First-principles data

Ba3ZrTi2O9 (No. 25), -2.4% uniaxial strain parallel to [010]
functional: DFT (r2SCAN)
conduction-band effective mass: 0.88 m_e

ordered Na0.4Li0.6F (No. 139)
functional: PET-MAD-S 1.6 (machine-learned potential)
incompressibility: 61 GPa

Mg3ZnS4 (C2/m)
functional: HSE06@PBE
calculated energy gap: 2.73 eV

AlB3N4 (No. 25), at p = 0.5 GPa
functional: rev-vdW-DF2
cell volume per atom: 9.8 Å3/atom

In4AlGa3P6As2 (No. 6), (001) plane strained biaxially by -2.4%
functional: DFT (PBE)
unit-cell edge length a: 6.908 Å
lattice parameter b: 3.991 Å
unit cell dimension c: 13.80 Å
mass per unit volume: 4.566 g cm⁻³
average nearest-neighbor distance ⟨dNN⟩: 2.448 Å
minimum distance from Ga to its nearest neighbors: 2.377 Å

K2Fe3O4 (No. 15)
functional: PBE+U
formation energy from the elements: -1.50 eV per atom

NiPt2 (Fm-3m)
functional: DFT-LDA
unit-cell edge length a: 5.624 Å
mass per unit volume: 16.76 g cm⁻³
average nearest-neighbor distance ⟨dNN⟩: 2.435 Å

SnPt3S2Se6, atomically thin sheet, +1.6% uniaxial strain along the shortest lattice vector
functional: RPBE
IP: 5.46 eV

Ba2CoSi2O7 (P-421m), spins ferromagnetic
functional: DFT (PBE)
largest local spin magnetic moment μ_spin: 2.482 Bohr magnetons

MgCdSSe (P3m1)
functional: hybrid DFT (HSE06)
calculated energy gap: 2.31 eV

La3MnNi3 (No. 63)
functional: DFT (PBE)
magnetic moment per atom: 0.00 μ_B/atom

HfWTi2O8 (Cmmm), -1% uniaxial strain along [100]
functional: DFT (PBEsol)
magnetic moment per atom: 0.11 μ_B/atom